When Ca<sub>2</sub>AlTaO<sub>6</sub> in Fm-3m is calculated with GGA-PBEsol, the median energy of the optical transitions is 7.610 eV, the Poisson's ratio (Hill average) is 0.257, the longitudinal speed of sound in a polycrystal is 7.701 km/s, the transverse speed of sound in a polycrystal is 4.404 km/s and the elastic Debye temperature is 649.7 K.

When Pb<sub>2</sub>Sn<sub>2</sub>HgS<sub>5</sub> in Cm is calculated with HSE06 (remark: doubtful), the hole mass (harmonic mean over directions) is 0.546 m_e.

We ran mTASK on PbAl<sub>2</sub>ZrO<sub>6</sub> in R32 and found that its hole mass (harmonic mean over directions) is 1.324 m_e.

We ran r²SCAN on Fe<sub>4</sub>CoPdAu<sub>2</sub> in I4/mmm (on the lattice of Fe4CoPdNi2) and found that its calculated band gap is 0.00 eV.